According to rev-vdW-DF2, W(C6H6) adsorbed on W(110) (remark: an adsorbate's ring lies on the surface, and has nearly left its metal) has a smallest bond length between C of the adsorbate and W of the surface of 2.20 Å, a W–C bond length in the adsorbate of 2.46 Å and a W–H bond length in the adsorbate of 2.15 Å.